Simulation summary

When HfSiO₄ (hafnium silicate) [I-4m2] (at a (001) biaxial strain of +1%, indices referred to the ordered structure's axes) is calculated with DFT (PBE), the length of lattice vector a is 5.888 Å and the c-axis lattice parameter is 8.117 Å.
We ran DFT (r2SCAN) on ThRh2Si2 [I4/mmm] and found that its length of lattice vector a is 4.106 Å, its c-axis lattice parameter is 10.11 Å, its density is 9.623 g/cm³, its average distance from each atom to its closest neighbor is 2.572 Å and its shortest interatomic distance is 2.426 Å.
We ran PBE+D3(BJ) on GeSiP₂ [Cm] and found that its length of lattice vector a is 14.73 Å, its unit-cell parameter b is 3.597 Å, its c-axis lattice parameter is 8.972 Å, its density is 3.466 g/cm³, its average distance from each atom to its closest neighbor is 2.309 Å and its interaxial angle β in the conventional cell is 100.4 °.
When MnFe2O4 [I41/amd] is calculated with DFT (PBE), the length of lattice vector a is 5.980 Å and the c-axis lattice parameter is 8.430 Å.
When MgCu₂ZrC₂ [P4/mmm] is calculated with DFT (PBE), the length of lattice vector a is 4.626 Å and the c-axis lattice parameter is 3.795 Å.
We ran DFT (PBE) on Ge₃N₄ (germanium nitride) [I-43d] and found that its length of lattice vector a is 6.874 Å.
When the Cd_In defect (site 1 of 2) in In₂AlGaS₆ [R3] (1 of 6 replaced) is calculated with DFT (PBEsol), the length of lattice vector a is 6.323 Å, the c-axis lattice parameter is 16.95 Å, the average distance from the dopant site to its 6 nearest neighbors is 2.644 Å and the relative change in volume per atom is -0.076 %.
We ran DFT (PBEsol) on HfZr₂S₆ [P-3m1] and found that its length of lattice vector a is 4.689 Å and its c-axis lattice parameter is 8.675 Å.